Simulation summary

## bare Mo(110) slab, reaction MoOCl4 → MoCl4* + O* at a full inhibitor layer of aniline (bound by aniline → C6H6N* + ½ H2; 2.6 per nm²), 1.54 nm² cell, gas at 10 Pa
transition-state theory on optB88-vdW//r2SCAN+rVV10 results
remark: not checked against measurements; each molecule is taken to wait as the bound ion; from a constrained structure, not a true saddle; with estimated vibrations
log10(k_−1/s⁻¹) for the reverse step at 400 °C: 3.2